Relaxed structures from a DFT study of these cases:
- an N vacancy with added 2 F near the interface of Si3N4 on the polar faces of GaN
- an N vacancy near the interface of Si3N4 on the polar faces of GaN

They can include metastable forms and reference structures, such as a clean host or a free molecule. Learned potentials proposed many of the starting structures, and made any amorphous part.

A periodic cell (F2Ga75H21N145Si50, charge -1), relaxed in r2SCAN:
293
Lattice="11.4786 0 0 -0.4415 11.4701 0 -0.2932 -0.2245 23.9293" pbc="T T T"
H 7.624 10.306 0.04
N 0.111 6.659 0.561
N 7.093 2.017 0.836
N 0.864 3.549 0.796
N 9.303 4.475 0.751
N 6.287 5.044 0.764
N 3.153 5.821 0.844
N 2.238 8.907 0.833
N 10.613 9.704 0.842
N 4.365 11.139 0.78
N 1.788 0.522 0.863
N 10.189 1.279 0.895
N 4.068 2.78 0.892
N 5.345 8.126 0.89
N 8.4 7.424 0.959
N 7.524 10.441 1.037
Ga 8.853 2.497 1.335
Ga 6.625 0.307 1.42
Ga 2.695 4.109 1.397
Ga 4.864 6.294 1.378
Ga 1.874 7.07 1.35
Ga 10.228 7.903 1.373
Ga 0.925 10.261 1.39
Ga 3.479 0.975 1.464
Ga 0.436 1.68 1.454
Ga 5.877 3.258 1.5
Ga 11.064 4.901 1.457
Ga 7.968 5.631 1.509
Ga 3.993 9.383 1.489
Ga 9.316 11.046 1.481
Ga 7.074 8.669 1.568
N 1.766 7.123 3.342
N 10.187 7.881 3.336
N 6.608 0.227 3.398
N 3.556 0.993 3.42
N 0.458 1.779 3.436
N 8.839 2.562 3.38
N 5.747 3.312 3.433
N 2.646 4.036 3.367
N 11.056 4.854 3.367
N 7.96 5.602 3.422
N 4.892 6.348 3.368
N 3.977 9.4 3.41
N 0.887 10.169 3.374
N 9.281 10.938 3.444
N 7.063 8.647 3.477
Ga 1.769 0.486 4.018
Ga 10.16 1.279 4.01
Ga 7.083 2.021 4.004
Ga 3.974 2.781 4.024
Ga 0.898 3.543 4.023
Ga 9.283 4.307 4.022
Ga 6.182 5.085 4.043
Ga 3.099 5.835 3.954
Ga 0.025 6.632 4.022
Ga 8.425 7.388 4.034
Ga 5.291 8.113 4.049
Ga 2.188 8.898 4.012
Ga 10.613 9.674 4.02
Ga 7.51 10.455 4.047
Ga 4.42 11.195 4.05
N 3.072 5.831 5.931
N 1.747 0.48 5.989
N 10.145 1.256 5.992
N 7.049 2.008 5.97
N 3.95 2.778 5.98
N 0.868 3.547 5.978
N 9.269 4.314 5.972
N 6.166 5.07 5.981
N -0.016 6.611 5.969
N 8.395 7.382 5.974
N 5.273 8.122 5.988
N 2.18 8.901 5.966
N 10.591 9.669 5.975
N 7.491 10.44 5.995
N 4.392 11.188 5.999
Ga 6.599 0.233 6.618
Ga 3.5 0.997 6.621
Ga 0.431 1.76 6.626
Ga 8.811 2.521 6.595
Ga 5.718 3.276 6.593
Ga 2.63 4.056 6.605
Ga 11.034 4.819 6.603
Ga 7.934 5.591 6.574
Ga 4.825 6.33 6.595
Ga 1.763 7.111 6.582
Ga 10.154 7.904 6.614
Ga 7.045 8.651 6.584
Ga 3.941 9.399 6.6
Ga 0.865 10.176 6.634
Ga 9.264 10.939 6.613
N 8.782 2.519 8.549
N 5.691 3.262 8.543
N 7.904 5.592 8.507
N 4.809 6.312 8.541
N 1.74 7.108 8.524
N 7.019 8.646 8.525
N 3.917 9.379 8.54
N 6.569 0.213 8.573
N 3.477 0.993 8.576
N 0.419 1.751 8.603
N 2.606 4.043 8.562
N 11.021 4.813 8.552
N 10.133 7.925 8.561
N 0.847 10.171 8.602
N 9.24 10.927 8.577
Ga 9.228 4.324 9.119
Ga 6.15 5.041 9.147
Ga -0.031 6.623 9.137
Ga 8.357 7.377 9.123
Ga 5.255 8.105 9.13
Ga 10.112 1.246 9.187
Ga 7.011 2 9.183
Ga 3.924 2.775 9.213
Ga 0.858 3.536 9.24
Ga 3.034 5.825 9.19
Ga 2.16 8.875 9.209
Ga 7.467 10.416 9.184
Ga 4.339 11.161 9.171
Ga 1.737 0.468 9.276
Ga 10.57 9.7 9.283
N 9.198 4.358 11.037
N 8.342 7.393 11.034
N 10.068 1.254 11.126
N 6.988 1.971 11.147
N 6.144 4.999 11.094
N 3.002 5.822 11.131
N -0.068 6.65 11.053
N 5.245 8.062 11.06
N 7.429 10.405 11.147
N 4.275 11.106 11.102
N 3.903 2.776 11.166
N 0.828 3.544 11.236
N 2.148 8.837 11.157
N 1.729 0.449 11.256
N 10.558 9.758 11.312
Ga 10.954 4.882 11.643
Ga 6.476 0.165 11.704
Ga 8.771 2.577 11.661
Ga 7.869 5.636 11.701
Ga 4.797 6.266 11.679
Ga 10.084 7.916 11.731
Ga 6.992 8.601 11.693
Ga 3.928 9.294 11.733
Ga 0.354 1.723 11.836
Ga 5.673 3.236 11.771
Ga 1.662 7.062 11.803
Ga 3.499 0.982 11.852
Ga 2.603 4.07 11.904
Ga 9.122 11.011 11.857
Ga 0.936 10.118 11.974
H 3.79 1.155 13.435
H 0.2 1.515 13.369
N 6.071 -0.016 13.528
N 8.895 2.955 13.506
N 10.747 5.205 13.569
N 8.042 5.771 13.622
N 5 6.105 13.568
N 9.944 7.827 13.622
N 6.947 8.286 13.578
N 1.341 7.133 13.72
N 4.033 8.672 13.705
N 2.933 4.303 13.767
N 8.979 -0.02 13.889
N 5.561 3.147 13.856
N 1.595 9.821 13.876
H -0.051 4.548 13.984
H 6.53 3.393 14.091
Si 9.108 4.564 14.062
Si 8.35 7.414 14.139
H 4.225 9.607 14.097
Si 5.457 7.612 14.168
Si 4.534 4.666 14.332
Si -0.279 6.84 14.256
H 0.449 2.668 14.37
Si 2.353 8.33 14.432
H 9.298 10.959 14.425
Si 5.557 1.324 14.542
Si 8.795 1.702 14.644
Si 6.922 11.155 14.603
N 0.54 3.397 15.082
Si 2.147 3.932 15.228
Si 0.907 10.574 15.167
N 7.228 1.362 15.251
N 1.528 0.779 15.446
N 10.661 10.603 15.492
N 9.165 4.276 15.726
N 10.109 1.813 15.768
N 3.325 2.755 15.803
N 8.376 7.81 15.848
N 4.603 0.459 15.859
N 5.609 7.641 15.878
N 6.535 10.153 15.91
N 10.987 6.759 15.998
Si -0.114 0.758 16.112
Si 10.611 3.433 16.103
N 4.66 4.866 16.06
N 2.738 8.048 16.105
Si 2.992 1.198 16.256
N 1.904 5.29 16.337
H 8.987 5.047 16.358
Si 6.953 8.553 16.435
N 1.208 9.975 16.807
Si 4.483 3.375 16.938
Si 9.672 7.486 16.915
Si 4.288 7.942 16.861
Si 5.19 10.857 16.878
H 6.349 2.066 17.037
Si 0.455 5.771 17.111
Si -0.458 10.117 17.127
Si 3.384 5.429 17.17
N 11.087 4.214 17.527
N 4.149 9.59 17.484
Si 2.428 9.159 17.569
N 5.606 2.364 17.672
N -0.193 0.249 17.796
N 2.56 1.38 17.918
N 10.193 8.887 17.852
H 8.723 2.253 17.983
H 6.695 5.854 17.97
N 6.709 0.099 18.135
N 3.418 4.024 18.131
N 9.232 6.342 18.123
N 3.901 6.767 18.069
N 6.952 8.717 18.139
H 2.02 0.622 18.307
N 0.471 6.79 18.539
N 9.529 2.207 18.6
Si 7.226 10.325 18.82
Si 10.026 3.897 18.897
Si 10.171 0.684 19.002
Si 2.733 2.755 18.956
Si 7.77 5.807 18.971
Si 5.773 1.273 19.117
Si 10.451 6.478 19.347
N 1.983 8.901 19.316
N 8.855 10.674 19.302
N 8.401 4.3 19.443
Si 10.016 9.313 19.55
Si 6.406 8.094 19.739
Si 4.104 6.341 19.811
N 4.844 -0.07 19.941
Si 1.447 7.324 19.907
N 1.374 3.059 20.032
N 10.911 4.929 20.005
N 3.944 2.366 20.085
N 5.155 5.104 20.107
N 2.384 5.918 20.231
N 6.416 2.428 20.263
N 7.429 6.865 20.314
N 9.839 7.794 20.27
N 4.765 7.987 20.25
N 6.567 9.751 20.294
N 2.056 0.407 20.529
N -0.141 9.975 20.525
N 10.723 1.124 20.611
Si 5.094 3.545 20.624
Si 1.085 4.702 20.596
Si 1.626 10.121 20.58
Si 0.856 1.578 20.716
Si 7.846 3.2 20.692
Si 3.724 0.838 20.816
Si 4.686 9.756 20.782
H -0.567 10.722 21.07
Si 8.652 7.418 21.469
H 0.027 8.239 21.548
Si 9.348 1.697 21.605
N 0.626 7.414 21.563
N 3.03 9.94 21.692
Si 7.19 10.124 21.886
N 8.322 0.302 22.104
N 7.557 4.16 22.192
N 0.7 4.792 22.308
N 8.167 8.8 22.305
F 0.788 1.858 22.428
N 4.981 3.625 22.372
N 9.559 6.106 22.399
N 5.46 10.153 22.376
N 4.056 0.985 22.49
N 10.074 3.067 22.545
H 7.585 0.791 22.631
F 2.571 3.175 22.605
H 5.883 6.183 22.56
Si -0.163 6.265 22.674
Si 9.045 4.466 22.916
Si 6.092 4.764 22.913
Si 4.018 10.853 22.958
Si 3.961 2.545 23.122
Si 0.193 3.362 23.068
H 1.999 8.694 23.74
H 5.104 7.98 23.801
H 10.2 9.523 23.756
H 8.046 7.33 23.876

A periodic cell (F2Ga75H21N145Si50, charge -1), relaxed in r2SCAN:
293
Lattice="11.4786 0 0 -0.4415 11.4701 0 -0.2932 -0.2245 23.9293" pbc="T T T"
H 7.394 10.488 0.078
N 0.045 6.604 0.532
N 0.767 3.454 0.659
N 9.19 4.423 0.721
N 9.988 1.28 0.78
N 6.194 5.039 0.797
N 3.072 5.771 0.846
N 2.163 8.87 0.836
N 10.53 9.678 0.848
N 4.306 11.088 0.82
N 1.709 0.485 0.873
N 6.978 2.019 0.89
N 8.329 7.407 0.938
N 5.26 8.09 0.909
N 3.99 2.727 0.951
N 7.413 10.441 1.083
Ga 2.567 4.051 1.347
Ga 1.791 7.027 1.336
Ga 10.166 7.851 1.343
Ga 0.374 1.68 1.397
Ga 8.69 2.563 1.418
Ga 11.009 4.818 1.351
Ga 4.764 6.271 1.41
Ga 0.851 10.22 1.385
Ga 6.52 0.31 1.491
Ga 3.402 0.919 1.489
Ga 7.902 5.625 1.49
Ga 3.913 9.341 1.516
Ga 9.213 10.97 1.498
Ga 5.77 3.263 1.553
Ga 6.995 8.642 1.553
N 2.563 3.998 3.343
N 10.99 4.816 3.299
N 1.703 7.095 3.334
N 10.124 7.854 3.319
N 6.532 0.216 3.449
N 3.481 0.96 3.438
N 0.353 1.744 3.374
N 8.776 2.535 3.393
N 7.896 5.579 3.41
N 4.821 6.325 3.386
N 3.911 9.373 3.433
N 0.823 10.138 3.371
N 9.219 10.932 3.428
N 5.674 3.299 3.473
N 7.002 8.628 3.47
Ga 3.024 5.796 3.949
Ga 1.687 0.46 4.006
Ga 10.093 1.256 4.047
Ga 7.006 2.007 4.042
Ga 3.891 2.758 4.031
Ga 0.817 3.514 3.995
Ga 9.234 4.301 4.013
Ga -0.039 6.591 3.99
Ga 8.366 7.366 4.025
Ga 2.122 8.863 4.02
Ga 10.554 9.641 4.012
Ga 6.122 5.074 4.06
Ga 5.231 8.09 4.062
Ga 7.439 10.431 4.056
Ga 4.342 11.166 4.081
N 3.024 5.803 5.928
N -0.062 6.581 5.947
N 1.689 0.461 5.978
N 10.095 1.233 6.001
N 7.003 1.991 5.992
N 3.897 2.754 5.985
N 0.815 3.516 5.955
N 9.225 4.293 5.96
N 6.122 5.052 5.992
N 8.349 7.36 5.967
N 5.228 8.101 5.997
N 2.13 8.876 5.971
N 10.539 9.648 5.964
N 7.447 10.419 5.998
N 4.34 11.165 6.021
Ga 6.553 0.21 6.632
Ga 3.445 0.975 6.632
Ga 0.387 1.739 6.639
Ga 8.766 2.507 6.61
Ga 5.665 3.259 6.607
Ga 2.577 4.032 6.606
Ga 10.992 4.795 6.598
Ga 7.892 5.571 6.579
Ga 4.776 6.308 6.603
Ga 1.715 7.082 6.58
Ga 10.113 7.876 6.607
Ga 7.002 8.626 6.593
Ga 3.893 9.373 6.615
Ga 0.816 10.154 6.635
Ga 9.218 10.912 6.626
N 10.997 4.792 8.545
N 7.879 5.572 8.509
N 4.782 6.291 8.547
N 1.717 7.085 8.523
N 6.994 8.626 8.53
N 6.541 0.193 8.581
N 3.444 0.971 8.584
N 0.391 1.731 8.608
N 8.756 2.502 8.556
N 5.66 3.243 8.553
N 2.576 4.021 8.561
N 10.112 7.903 8.554
N 3.891 9.357 8.55
N 0.819 10.15 8.6
N 9.213 10.908 8.582
Ga 9.207 4.309 9.127
Ga -0.051 6.601 9.139
Ga 8.336 7.358 9.126
Ga 5.23 8.083 9.143
Ga 10.085 1.228 9.199
Ga 6.984 1.982 9.192
Ga 3.894 2.754 9.226
Ga 6.126 5.022 9.159
Ga 3.01 5.801 9.201
Ga 2.135 8.853 9.216
Ga 7.441 10.397 9.196
Ga 4.31 11.14 9.186
Ga 1.708 0.444 9.292
Ga 0.835 3.517 9.25
Ga 10.547 9.68 9.291
N 9.196 4.347 11.041
N 8.342 7.378 11.034
N 10.056 1.241 11.132
N 6.14 4.981 11.105
N 3.003 5.797 11.141
N -0.062 6.632 11.053
N 5.242 8.042 11.071
N 4.266 11.087 11.116
N 6.98 1.955 11.151
N 3.891 2.754 11.175
N 0.827 3.526 11.242
N 2.147 8.819 11.161
N 7.421 10.391 11.153
N 1.713 0.426 11.268
N 10.553 9.742 11.315
Ga 6.467 0.15 11.718
Ga 8.761 2.568 11.668
Ga 10.956 4.865 11.651
Ga 7.867 5.623 11.714
Ga 4.795 6.248 11.701
Ga 10.089 7.897 11.729
Ga 6.992 8.585 11.699
Ga 0.343 1.708 11.849
Ga 5.664 3.215 11.78
Ga 1.672 7.045 11.81
Ga 3.926 9.274 11.754
Ga 3.484 0.961 11.873
Ga 2.603 4.05 11.931
Ga 9.117 10.997 11.87
Ga 0.937 10.092 11.998
H 3.756 1.125 13.446
H 0.185 1.527 13.381
N 6.083 -0.022 13.545
N 8.882 2.963 13.507
N 10.779 5.189 13.574
N 8.071 5.776 13.626
N 5.024 6.089 13.588
N 9.99 7.81 13.618
N 6.979 8.28 13.58
N 1.396 7.106 13.725
N 4.071 8.652 13.725
N 2.964 4.271 13.795
N 8.998 -0.024 13.887
N 5.58 3.124 13.858
N 1.642 9.789 13.891
H -0.025 4.53 13.998
H 6.556 3.363 14.074
Si 9.131 4.565 14.069
Si 8.392 7.418 14.141
H 4.262 9.589 14.114
Si 5.499 7.597 14.186
Si -0.226 6.827 14.252
H 0.481 2.684 14.401
Si 4.569 4.641 14.35
H 9.32 10.958 14.422
Si 2.4 8.3 14.466
Si 5.588 1.315 14.575
Si 8.81 1.709 14.647
Si 6.947 11.153 14.61
N 0.574 3.402 15.122
Si 0.963 10.569 15.174
N 7.252 1.358 15.259
Si 2.19 3.909 15.268
N 1.573 0.783 15.413
N 10.721 10.589 15.472
N 10.133 1.828 15.736
N 9.198 4.297 15.732
N 8.444 7.845 15.839
N 4.646 0.456 15.896
N 3.369 2.735 15.853
N 5.676 7.641 15.891
N 6.584 10.166 15.928
N -0.392 6.783 15.989
Si -0.091 0.762 16.059
Si 10.626 3.436 16.134
N 4.723 4.826 16.076
N 2.796 8.02 16.151
Si 3.014 1.171 16.28
H 9.055 5.093 16.341
N 1.972 5.26 16.39
Si 7.016 8.572 16.443
N 1.282 10.007 16.827
Si 9.793 7.58 16.867
Si 4.358 7.927 16.891
Si 5.249 10.859 16.916
Si 4.551 3.34 16.97
H 6.424 2.037 17.092
Si 0.514 5.77 17.134
Si -0.396 10.172 17.147
Si 3.462 5.387 17.201
N -0.378 4.232 17.548
N 4.222 9.576 17.499
Si 2.489 9.174 17.608
N -0.188 0.312 17.727
N 5.688 2.359 17.723
H 6.8 6.046 17.798
N 2.566 1.337 17.938
N 10.273 8.922 17.85
N 9.386 6.434 18.058
N 4.071 6.693 18.092
N 7.009 8.744 18.149
N 6.756 0.104 18.184
N 3.522 3.994 18.195
H 1.91 0.653 18.293
H 8.543 2.277 18.548
N 0.595 6.778 18.57
N 9.543 2.267 18.708
Si 7.907 6.013 18.765
Si 10.026 3.919 18.924
Si 7.31 10.35 18.863
Si 10.244 0.731 19.02
Si 2.731 2.715 18.959
Si 5.824 1.273 19.18
N 8.347 4.455 19.306
N 2.15 8.89 19.338
N 8.922 10.697 19.289
Si 10.551 6.532 19.355
Si 10.125 9.345 19.591
Si 6.467 8.122 19.726
Si 4.254 6.274 19.82
Si 1.589 7.327 19.932
N 4.912 -0.099 20.003
N 1.412 3.098 19.988
N 10.91 4.964 20.003
N 3.935 2.26 20.095
N 5.426 4.91 20.158
N 7.471 6.852 20.226
N 2.542 5.894 20.267
N 9.857 7.797 20.284
N 4.861 7.909 20.285
N 6.625 9.744 20.332
N 6.471 2.469 20.366
Si 7.152 4.053 20.425
N 10.961 0.955 20.513
N -0.052 9.901 20.456
Si 1.118 4.69 20.577
Si 1.586 10.161 20.608
H 11.216 -0.037 20.762
N 2.088 0.451 20.751
Si 4.977 3.368 20.758
Si 4.691 9.696 20.816
Si 3.749 0.742 20.895
Si 0.897 1.723 20.988
Si 8.683 7.338 21.45
H 0.109 8.185 21.515
N 0.669 7.327 21.553
N 3.058 9.911 21.708
Si 7.176 9.976 21.971
H 7.418 0.786 22.198
N 7.4 4.359 22.153
N 8.226 0.168 22.314
N 0.666 4.697 22.27
N 4.8 3.64 22.449
N 9.551 5.974 22.35
N 8.135 8.645 22.367
N 5.459 9.993 22.435
N 4.25 0.926 22.539
F 2.481 2.809 22.638
N 9.88 2.838 22.57
Si -0.174 6.164 22.628
H 5.563 6.194 22.598
F 10.818 0.061 22.784
Si 0.18 3.114 22.798
Si 9.578 1.084 22.915
Si 8.949 4.339 22.858
Si 5.92 4.809 22.966
Si 4.042 10.764 22.992
Si 3.933 2.423 23.204
H 1.936 8.665 23.743
H 5.005 7.948 23.819
H 10.156 9.511 23.759
H 7.98 7.36 23.853

A periodic cell (F2Ga75H21N145Si50, net moment 1 μB), relaxed in r2SCAN:
293
Lattice="11.4786 0 0 -0.4415 11.4701 0 -0.2932 -0.2245 23.9293" pbc="T T T"
H 7.626 10.321 0.04
N 0.105 6.663 0.559
N 9.3 4.475 0.748
N 7.091 2.022 0.824
N 0.863 3.553 0.795
N 6.289 5.048 0.769
N 3.153 5.826 0.831
N 2.238 8.911 0.834
N 10.615 9.709 0.843
N 4.365 11.144 0.783
N 1.79 0.527 0.854
N 10.188 1.281 0.882
N 4.07 2.79 0.886
N 5.346 8.13 0.89
N 8.401 7.429 0.96
N 7.525 10.446 1.037
Ga 8.852 2.495 1.343
Ga 6.628 0.313 1.429
Ga 2.693 4.118 1.404
Ga 4.856 6.303 1.387
Ga 1.873 7.074 1.353
Ga 10.227 7.911 1.381
Ga 0.927 10.267 1.394
Ga 3.476 0.98 1.469
Ga 0.434 1.679 1.456
Ga 5.877 3.255 1.512
Ga 11.061 4.902 1.462
Ga 7.975 5.638 1.518
Ga 3.993 9.385 1.495
Ga 9.318 11.051 1.485
Ga 7.075 8.675 1.572
N 1.766 7.126 3.34
N 10.188 7.886 3.339
N 6.609 0.233 3.4
N 3.556 0.998 3.419
N 0.458 1.782 3.434
N 8.839 2.564 3.379
N 5.748 3.315 3.436
N 2.647 4.04 3.367
N 11.055 4.857 3.367
N 7.96 5.605 3.425
N 4.892 6.352 3.368
N 3.978 9.404 3.412
N 0.889 10.174 3.374
N 9.283 10.943 3.444
N 7.064 8.652 3.478
Ga 1.769 0.49 4.024
Ga 10.161 1.282 4.017
Ga 7.085 2.024 4.014
Ga 3.973 2.785 4.03
Ga 0.898 3.545 4.026
Ga 9.283 4.309 4.027
Ga 6.182 5.089 4.048
Ga 3.098 5.839 3.961
Ga 0.026 6.635 4.025
Ga 8.426 7.393 4.039
Ga 2.189 8.901 4.015
Ga 10.615 9.679 4.024
Ga 5.293 8.118 4.053
Ga 7.511 10.459 4.051
Ga 4.421 11.199 4.054
N 3.074 5.834 5.934
N 1.749 0.484 5.992
N 10.147 1.259 5.994
N 7.051 2.011 5.975
N 3.951 2.781 5.982
N 0.87 3.55 5.978
N 9.271 4.316 5.974
N 6.168 5.073 5.984
N -0.013 6.613 5.97
N 8.396 7.385 5.977
N 5.274 8.125 5.99
N 2.181 8.903 5.967
N 10.593 9.673 5.977
N 7.493 10.443 5.997
N 4.393 11.192 6.001
Ga 6.601 0.235 6.62
Ga 3.502 1.001 6.625
Ga 0.434 1.763 6.63
Ga 8.813 2.523 6.599
Ga 5.72 3.279 6.598
Ga 2.631 4.059 6.608
Ga 11.037 4.822 6.605
Ga 7.936 5.594 6.576
Ga 4.827 6.334 6.598
Ga 1.764 7.114 6.585
Ga 10.157 7.907 6.616
Ga 7.047 8.653 6.586
Ga 3.942 9.402 6.602
Ga 0.867 10.18 6.637
Ga 9.266 10.942 6.615
N 5.693 3.264 8.548
N 7.907 5.594 8.509
N 4.811 6.314 8.544
N 1.743 7.11 8.528
N 7.022 8.647 8.526
N 3.919 9.382 8.543
N 6.571 0.215 8.576
N 3.48 0.997 8.581
N 0.422 1.754 8.608
N 8.785 2.52 8.553
N 2.608 4.045 8.566
N 11.024 4.815 8.555
N 10.137 7.927 8.562
N 0.85 10.175 8.606
N 9.243 10.93 8.579
Ga 9.231 4.326 9.119
Ga 6.154 5.043 9.146
Ga -0.028 6.625 9.138
Ga 8.36 7.379 9.122
Ga 5.258 8.107 9.129
Ga 10.116 1.248 9.188
Ga 7.015 2.001 9.184
Ga 3.927 2.778 9.216
Ga 0.861 3.538 9.242
Ga 3.036 5.826 9.192
Ga 2.162 8.877 9.209
Ga 7.47 10.417 9.182
Ga 4.341 11.163 9.17
Ga 1.74 0.472 9.28
Ga 10.573 9.702 9.281
N 9.201 4.357 11.039
N 8.347 7.395 11.036
N 10.074 1.255 11.129
N 6.147 5.001 11.095
N 3.004 5.821 11.137
N -0.065 6.652 11.055
N 5.248 8.063 11.062
N 7.435 10.405 11.146
N 4.278 11.108 11.105
N 6.992 1.97 11.151
N 3.906 2.779 11.174
N 0.832 3.546 11.241
N 2.15 8.838 11.159
N 1.736 0.454 11.269
N 10.563 9.759 11.313
Ga 10.956 4.883 11.639
Ga 6.482 0.162 11.7
Ga 8.775 2.577 11.66
Ga 7.873 5.637 11.696
Ga 4.8 6.266 11.675
Ga 10.088 7.918 11.728
Ga 6.996 8.603 11.69
Ga 3.93 9.294 11.727
Ga 3.51 0.986 11.848
Ga 0.357 1.728 11.84
Ga 5.681 3.239 11.767
Ga 1.665 7.063 11.8
Ga 2.605 4.072 11.908
Ga 9.128 11.011 11.851
Ga 0.938 10.12 11.97
H 3.852 1.175 13.447
H 0.202 1.528 13.377
N 6.074 -0.037 13.525
N 8.893 2.954 13.508
N 10.748 5.203 13.568
N 8.043 5.771 13.619
N 4.999 6.103 13.568
N 9.949 7.827 13.624
N 6.949 8.287 13.578
N 1.347 7.127 13.723
N 4.034 8.669 13.706
N 2.942 4.285 13.786
N 8.98 -0.02 13.891
N 5.566 3.147 13.863
N 1.6 9.825 13.879
H -0.048 4.548 13.978
H 6.537 3.386 14.098
Si 9.107 4.563 14.057
Si 8.353 7.411 14.131
H 4.231 9.608 14.088
Si 5.459 7.612 14.159
Si 4.547 4.661 14.328
Si -0.276 6.836 14.251
H 0.454 2.681 14.367
Si 2.353 8.332 14.426
H 9.301 10.959 14.421
Si 5.546 1.311 14.517
Si 8.791 1.698 14.641
Si 6.925 11.149 14.6
N 0.545 3.4 15.092
N 7.221 1.354 15.246
Si 2.151 3.929 15.242
Si 0.915 10.584 15.166
N 1.537 0.791 15.454
N 10.669 10.61 15.491
N 9.165 4.281 15.724
N 10.106 1.815 15.772
N 8.38 7.806 15.844
N 4.601 0.464 15.863
N 3.324 2.779 15.869
N 5.609 7.637 15.873
N 6.536 10.146 15.91
N 10.999 6.751 15.999
Si -0.114 0.763 16.112
Si 10.607 3.435 16.097
N 4.686 4.869 16.065
N 2.734 8.045 16.108
Si 2.995 1.203 16.269
H 8.994 5.058 16.35
N 1.919 5.261 16.388
Si 6.956 8.544 16.426
Si 4.29 7.963 16.843
N 1.212 9.987 16.81
Si 4.536 3.379 16.944
Si 9.679 7.486 16.903
Si 5.192 10.855 16.866
H 6.366 2.033 17.021
Si 0.451 5.765 17.121
Si -0.456 10.119 17.124
Si 3.418 5.439 17.159
N 11.082 4.207 17.53
N 4.149 9.594 17.486
Si 2.424 9.162 17.566
N 5.641 2.35 17.671
N -0.194 0.248 17.799
N 10.196 8.884 17.846
N 2.556 1.402 17.929
H 8.741 2.237 17.949
H 6.685 5.822 17.958
N 6.722 0.08 18.129
N 9.226 6.338 18.109
N 3.911 6.781 18.057
N 6.948 8.696 18.137
N 3.527 4.059 18.204
H 1.993 0.66 18.318
N 0.451 6.787 18.547
N 9.515 2.193 18.606
Si 7.227 10.303 18.817
Si 10.02 3.881 18.892
Si 7.779 5.795 18.941
Si 10.166 0.674 19.003
Si 2.737 2.764 18.97
Si 5.803 1.242 19.103
Si 10.431 6.47 19.346
N 1.976 8.899 19.315
N 8.849 10.661 19.304
N 8.393 4.289 19.435
Si 10.005 9.304 19.543
Si 6.397 8.076 19.729
Si 4.019 6.406 19.778
N 4.849 -0.065 19.931
Si 1.404 7.341 19.913
N 1.365 3.07 20.023
N 10.891 4.923 20.004
N 5.051 5.046 19.988
N 3.915 2.355 20.113
N 2.36 5.941 20.231
N 6.415 2.417 20.258
N 7.391 6.816 20.306
N 9.8 7.785 20.26
N 4.755 7.965 20.263
N 6.552 9.73 20.29
N 2.043 0.407 20.524
N -0.152 9.963 20.52
N 10.718 1.119 20.611
Si 5.083 3.467 20.642
Si 1.057 4.704 20.6
Si 1.612 10.124 20.574
Si 0.847 1.582 20.713
Si 7.858 3.186 20.689
Si 3.714 0.811 20.824
Si 4.684 9.765 20.784
H -0.582 10.703 21.073
Si 8.629 7.392 21.468
Si 9.348 1.682 21.615
N 0.597 7.42 21.561
H -0.002 8.245 21.555
N 3.031 9.965 21.674
Si 7.18 10.108 21.886
N 8.318 0.284 22.1
N 7.552 4.149 22.186
N 0.689 4.796 22.307
N 8.136 8.77 22.297
F 0.793 1.866 22.419
N 4.974 3.651 22.354
N 9.545 6.095 22.393
N 5.454 10.152 22.371
N 4.067 0.994 22.489
N 10.071 3.062 22.541
H 5.863 6.143 22.511
F 2.573 3.186 22.591
H 7.597 0.768 22.655
Si -0.178 6.266 22.684
Si 9.041 4.457 22.919
Si 6.108 4.747 22.945
Si 4.021 10.862 22.97
Si 3.953 2.553 23.122
Si 0.187 3.364 23.074
H 1.997 8.698 23.741
H 5.103 7.985 23.802
H 10.209 9.531 23.757
H 8.047 7.339 23.878
